First-principles data

- Na2CdSnCl6 (R3), neutral Sn on the Na site (site 2 of 2), 30-atom supercell: HSE06 (remark: doubtful) net spin magnetisation per cell 1 Bohr magnetons
- InGaBP3 (Cm), (010) slab, 7.3 Å thin film: HSE06 average nearest-neighbour interatomic distance 2.117 Å, film thickness (nucleus to nucleus) 6.090 Å, shortest nearest-neighbor distance 1.920 Å
- MgSc2GeO6 (R3), neutral Mg on the Sc site (site 1 of 2), 40-atom supercell: r²SCAN net spin magnetisation per cell 1 Bohr magnetons, maximum spin magnetic moment on a single atom 0.133 Bohr magnetons
- Ga6AlP3As4 (Imm2), neutral Al on the P site (site 3 of 3), 28-atom supercell, elemental reference states: PBEsol defect formation energy 2.68 eV
- Sc2RhZn (P4/mmm), (110) slab, 4.6 Å thin film: r²SCAN vacuum work function 3.51 eV
- tetragonal PbTiO3 (P4mm), V substituting for Ti, 25% V: HSE06 calculated maximum bandgap in the neighbourhood of the Fermi energy 3.318 eV, calculated E_LUMO − E_HOMO 3.318 eV, net spin magnetisation per cell 1 Bohr magnetons
- Fe2Te (P-3m1): rVV10 electronic DOS in a window of about ±0.2 eV centered on the Fermi energy 1.012 states/eV per atom, DOS spin polarization near E_F -33.42 %, maximum spin magnetic moment on a single atom 2.201 Bohr magnetons, orbital moment m_orb of the most strongly magnetic element 0.047 Bohr magnetons, Voigt–Reuss–Hill shear modulus 22.97 GPa, E_VRH 58.82 GPa
- CsCo2S2 (I4/mmm), (101) surface, 7.1 Å film: PBEsol surface energy γ 0.54 J m⁻²
- SbP (antimony monophosphide) (R3m), 2D sheet, number of layers: 2: PBEsol+D3(BJ) cleaving energy 1.41 J m⁻²
- RhPdBi4 (P4/mmm): PET-OMat-S (machine-learned potential) Voigt–Reuss–Hill shear modulus 29.49 GPa, E_VRH 79.28 GPa, c11 121.5 GPa, c12 77.44 GPa, c13 57.49 GPa, c33 136.0 GPa
- CdHg2S3 (Cmc21), (100) slab, 6.2 Å thin film: PBEsol conduction band minimum below the vacuum level 4.21 eV
- ZrRu3C (Pm-3m), Na substituting for Zr, 1 in 8: OFR2 electronic DOS in a window of about ±0.4 eV centered on the Fermi energy 0.404 states/eV per atom
- wolframite-type scandium orthotantalate, Lu atom occupying a Ta lattice site, site fraction 1/4: HISS calculated maximum bandgap in the neighbourhood of the Fermi energy 3.455 eV, calculated E_LUMO − E_HOMO 2.518 eV, net spin magnetisation per cell 2 Bohr magnetons, maximum spin magnetic moment on a single atom 0.823 Bohr magnetons
- PtPd3Bi8 (R-3): PET-OMAD-S (machine-learned potential) (remark: without LO-TO splitting) highest optical phonon frequency at Γ 159 cm⁻¹
- ZrTa2 (P63/mmc), (10-10) surface, 4.8 Å film: r²SCAN+D3(BJ) vacuum work function 3.82 eV
- Heusler HfNi2Al (Fm-3m), (110) slab, 8.5 Å thin film: PBEsol surface energy γ 1.96 J m⁻²